| formula | symmetry | method | average of the 10 shortest interatomic distances from the Sr site [angstrom] |
|---|---|---|---|
| SrP3 | C2/m, no. 12 | HSE | 3.286 |